We ran r2SCAN on Li2Co2Rh2Ga5 in Pmmn, #59 and found that its shear elastic modulus is 51 GPa and its Young's modulus of elasticity is 135 GPa.